Calculated properties

| Crystal | Symmetry | Case | Theory | Remark | Result |
|---|---|---|---|---|---|
| titanium monosilicide | Pnma, #62 | Au_{Ti} | r2SCAN | - | QTAIM atomic charge q(Au) -0.75 e; μ(Au) 0 μ_B; Ω_rel 4.3 Å^3; nearest Au–Si separation 2.48 Å; nearest Au–Ti separation 3.05 Å |
| IGZO | P2/m, #10 | Sn_{Ga}–V_{Zn}, cation-ordered cell, M = 1 μB at charge +2, M = 0 μB at charge +1 | HSE06 + one-dimensional multiphonon theory | one charge is never the lowest (negative U); the carrier changes its orbital on the way; from an extrapolated curve; such values missed their lab check badly, and real capture can be far faster | direct nonradiative multiphonon hole capture cross section at T = 300 K, initial charge state +1 5.1e-19 cm²; direct nonradiative multiphonon hole capture cross section at T = 150 K, initial charge state +1 4.8e-20 cm²; direct nonradiative multiphonon hole capture cross section at T = 450 K, initial charge state +1 1.5e-18 cm²; Cp (300 K, direct multiphonon capture, defect charge q = +1 before capture) 4.2e-12 cm³/s; Ea of the hole-capture cross-section σp(T) around 300 K (initial charge state q = +1) 0.07 eV |
| hexagonal gallium nitride | - | Fe_{Ga}–N_{i}, charge +2, spin 2, about C1 symmetry, nucleus: N with 1 N at 1.18 Å, 1 Fe at 1.96 Å and 1 Ga at 2.00 Å, part of the defect, 1.96 Å from the atom with the most spin | DD-PBE0 on HSE06 geometries | may be spin-contaminated | ¹⁴N isotropic hyperfine coupling constant 3.28 MHz; ¹⁴N anisotropic hyperfine constant b (A∥ = a + 2b) -1.83 MHz; ¹⁴N NQCC 4.12 MHz; site spin magnetisation (Voronoi-cell integration) -0.137 electrons |
| CH3/Si(111) (1 ML, atop) | - | F atom (bonded to C of the surface) of reacted ClF3 (split into ClF (with no bond to the surface), CH3F (with CH3 from the slab, with no bond to the surface) and F (on Si)), coverage = 0.87/nm2 | r2SCAN on r2SCAN+rVV10 geometries | other products may be lower | ground-state partial charge on F from Bader analysis -0.65 e |
| (11-20) face of 4H-SiC, initially bare, after adsorbing 14.9 HCl per square nanometre | - | removal of one surface atom as SiCl3(g), lateral cell area of 1.07 nm² | HSE06//r2SCAN+rVV10 | not checked against measurements; a rebuilt layer, which a real surface needn't reach; an upper bound | E_removal (easiest site found, any ligands from the surface) 2.59 eV |
| crystalline InAlP2 (P-4m2) with 6.8×10²⁰ cm⁻³ of C impurities at 6.25% Al-site occupancy | - | ordered alloy host, neutral periodic dopants, undoped r2SCAN lattice kept, Wyckoff site symmetry m, no SOC | TASK on r2SCAN geometries | not checked against measurements; another form is close in energy, and other methods may prefer it | theoretical centre of gravity of the lowest majority-spin impurity band in the gap above the valence-band edge 0.46 eV; theoretical lowest majority-spin in-gap impurity band, lower edge relative to the valence band maximum 0.34 eV; theoretical top of the lowest majority-spin impurity band in the gap above the valence band edge 0.55 eV; occupancy of the lowest majority-spin impurity band in the band gap 100 %; share on C of the lowest majority-spin impurity band in the gap 32 %; fraction on the neighbours of C of the lowest majority-spin impurity band in the gap 26 % |
| diamond-cubic germanium | - | B_{Ge}–F_{i}, at the measured lattice, charge 0, Cs symmetry, local vibrational mode: the 2nd highest of 4, an asymmetric Ge-B-Ge stretch | PBEsol | - | harmonic frequency calculated in the 64-atom host supercell with one k-point 579 1/cm |
| clean nickel (111) surface | - | ordered monolayer of the phosphonic acid C18H39O3P (R-PO(OH)2 → RPO3H* + ½ H2, R = octadecyl), 1-molecule cell, 3.85 molecules/nm² | rev-vdW-DF2 | this kind of calculation missed its lab check | SAM thickness (uncoated surface's top atom to molecules' top atom, H atoms excluded) 18.6 Å |
| polar o-Hf0.5Zr0.5O2 with 12.5% of the cations replaced by Sc and 3.12% of the O sites left vacant as compensation | - | film orientation (111), +2% biaxial strain, single quasi-random Hf14Zr14Sc4O62 supercell, lowest unconstrained path located for switching 32 formula units | HSE06 on r2SCAN+rVV10 geometries | the polar phase is strongly distorted | theoretical energy band gap (at the transition state) 5.41 eV |
| O_i point defect near the interface of a-Al2O3 on a-SiO2 | - | distance to interface 1 = 2.0 Å, in a-Al2O3, local coordination 1 Al + 1 O at q = +1, 3 Al at q = -2 | HISS | one site in one model; shallow levels aren't counted; includes a wider rearrangement of the stack; its depth differs with its charge | stable charge state q at EF = EV (amorphous Al2O3) 1 e; most stable charge state when EF lies at the CBM of a-Al2O3 -2 e |
| Ge substituting for Al at the (112)[1-10] symmetric tilt grain boundary in θ-CuAl2 | - | one solute atom per 0.83 nm² | RPBE | not checked against measurements; the fracture surfaces are metastable | Δ(2γ_int) per solute atom in the Rice-Wang model, solute in the as-cleaved position (negative = embrittling) -0.41 eV |
| homogeneous gas-phase silylation step BBr3 + SiH2Cl2 → BBr2SiHCl2 + HBr | - | - | ωB97M-V//ωB97X-D3(BJ) | not checked against measurements | H(TS) − H(separated reactants) at 298 K on the singlet (S = 0) surface 153.0 kJ/mol |
| ML Bi2Se3 atop polar ML α-In2Se3 | - | 1x1 on 1x1, misfit strain in the polar layer, difference between its polarization states, P toward Bi2Se3 minus P away | optB86b-vdW | not checked against measurements | electrostatic potential step change, top minus bottom vacuum 2.115 V |
| beta-gallium oxide | C2/m, #12 | Fe_{Ga}–H_{i}, Ga site in a shell of 6 O, mean radius 2.00 Å, charge states +1 and 0 with net moments of 5 μB and 4 μB respectively, the +1 state being metastable | HISS | such values missed their lab check | Eem for electron capture at q = +1 (vertical, if radiative) 0.94 eV; vertical optical transition energy for electron ionization at q = 0 3.13 eV |
| substitutional Sc impurity at a lattice site 4.6 Å beneath the (100) surface of Mo | - | - | r2SCAN+rVV10 on rescaled rev-vdW-DF2 geometries | the same calculation in rev-vdW-DF2 missed its lab check on pure metals | substitutional formation energy E_form (Sc supplied by solid scandium, Mo removed to solid molybdenum) 0.50 eV |
| gas-phase oxidative addition WCp2 + H2 → WH2Cp2 | - | - | transition-state theory with Eckart tunneling on ωB97M-V//ωB97X-D3(BJ) | this method missed its lab check on rates; spin-contaminated; needs a change of spin, so may be far slower; another path, which needs no crossing of spins, may set the rate; may be far slower at low pressure; strong spin-orbit coupling is left out | high-pressure-limit log₁₀(reaction efficiency per collision) on the singlet PES at 100 °C -8.6; high-pressure-limit log₁₀(reaction efficiency per collision) on the singlet PES at 200 °C -7.2; high-pressure-limit log₁₀(reaction efficiency per collision) on the singlet PES at 300 °C -6.3; high-pressure-limit log₁₀(reaction efficiency per collision) on the singlet PES at 400 °C -5.6 |